zinc silicon phosphide (R3m) / rev-vdW-DF2 / DOS near E_F (about ±0.2 eV) 0.127 states/eV per atom
CSi11 (P3m1) / r2SCAN meta-GGA / DOS near E_F (about ±0.4 eV) 0.055 states/eV per atom
Sc2InGaO6 (P-3m1) / SevenNet-l3i5 (machine-learned potential) / shear modulus (VRH average) 42.26 GPa / Hill Young's modulus E_H 116.1 GPa / elastic stiffness coefficient c11 223.7 GPa / elastic stiffness coefficient c12 181.2 GPa / elastic stiffness coefficient c13 82.55 GPa / elastic stiffness coefficient c33 247.5 GPa
CdZnO2 (P3m1) / GGA-PBEsol (remark: without LO-TO splitting) / highest-frequency Γ mode without LO–TO splitting 536 cm⁻¹
CsAuBr2Cl (Cm), under +3.38% shear between [100] and [010] / GGA-PBEsol / average nearest-neighbor distance 2.681 Å / shortest center-to-vertex distance in the Cs coordination polyhedron 3.724 Å / largest Cs–ligand distance in the first coordination shell 3.923 Å
Ba2PbGeO6 (P4/mmm) / MACE-MPA-0 (machine-learned potential) / bulk modulus K 119 GPa
La2CoTiO6 (Fm-3m) / CHGNet 0.3.0 (machine-learned potential) (remark: not the ground state) / atomic volume 12 Å3/atom
Mg2AuCu3 (R-3m) / GGA-PBE / DOS near E_F (about ±0.2 eV) 0.425 states/eV per atom
pre-perovskite PbTiO3 (I4/m) / HSE06 hybrid DFT / calculated E_g (direct) 3.500 eV
K2Au2I3Cl3 (Fmm2) / HSE06@PBE / calculated E_g (direct) 0.902 eV
Sn5S3Se7 (Cm), under +3.6% shear between [010] and [100] / PET-OMAD-S+D3(BJ) (machine-learned potential) / total energy per atom referenced to zero strain 3.359 meV atom⁻¹ / τ_shear 1.297 GPa
gallium nitride (P-6m2) / GGA-PBEsol / mass density 6.980 g/cm3 / average nearest-neighbor distance 2.156 Å / lattice parameter a 2.942 Å / c-axis length 2.657 Å / shortest distance between gallium and a neighbouring atom 2.156 Å [observed: GaN (wurtzite, P63mc): density 6.15 g/cm³]
MgCdTe2 (R3m) / GGA-PBE (remark: without LO-TO splitting) / highest-frequency Γ mode without LO–TO splitting 239 cm⁻¹
LuLa4Sc3Si4 (C2/m), -1% axial strain in the [001] direction / WC / DOS near E_F (about ±0.4 eV) 1.091 states/eV per atom
CsFeS2 (Immm), biaxially strained by +1.5% in the (001) plane / GGA-PBEsol / magnetic moment 0.0 μ_B/atom
Nb3W3Zn4 (Amm2), biaxially strained by -3.6% in the (010) plane / GGA-PBE / atomic volume 15 Å3/atom
Hf3SnO8 (P-43m) / GGA-PBE / lowest ω_opt(Γ) (< 0 if imaginary) 105.4 cm⁻¹ / average electronic part of the relative permittivity 5.105 / directionally averaged long-wavelength refractive index 2.260 / birefringence (n_e − n_o) 0.000
LiCaGaAs2 (P3m1), biaxially strained by -1.2% in the (0001) plane / GGA-PBE / total energy per atom referenced to zero strain 2.122 meV atom⁻¹ / average of the two in-plane principal stresses (tension taken as positive) -1.330 GPa
CrFeBr6, sheet / GGA-PBEsol (remark: not the ground state) / magnetic moment 1.0 μ_B/atom
B20 CoSi (P213), +2% uniaxial strain along [001], other dimensions held / GGA-PBE / total energy per atom referenced to zero strain 4.517 meV atom⁻¹ / uniaxial stress (+ tensile, − compressive) 6.614 GPa
Au (Fm-3m), at 8 GPa / GGA-PBE / DOS near E_F (about ±0.2 eV) 0.281 states/eV per atom / average Fermi velocity 13.53 10⁵ m/s / ħω_p (directional average) 8.979 eV / direction-averaged resistivity scaling figure of merit (ρ_0λ) 8.364 10⁻¹⁶ Ω m² [observed: Au (Fm-3m) at ambient pressure: plasma energy 8.9 eV (Drude fit with constant interband permittivity)]
CuZn2GaSe4 (R3m), biaxially strained by -1% in the (0001) plane / MACE-MPA-0 (machine-learned potential) / atomic volume 23 Å3/atom
Si2N2O (Cmc21), -1% biaxial strain in the (001) plane / GW (G0W0@PBE) / calculated E_g (direct) 7.268 eV
rocksalt zirconium nitride, pressurized to 7.5 GPa / AM05 / DOS near E_F (about ±0.2 eV) 0.313 states/eV per atom / average Fermi velocity 10.77 10⁵ m/s